Calculated properties

When monoclinic CuGe$_2$Sb$_2$As in Cm is calculated with optB88-vdW (remark: doubtful: it includes the strain energy of another functional's geometry), the mixing enthalpy with respect to Imm2 CuGe$_2$As$_3$ and Imm2 CuGe$_2$Sb$_3$ is -5.419 meV/atom.